DFT results

With GGA-PBEsol, we obtain for CaSn [#63] a volume of 29.3 Å^3/atom.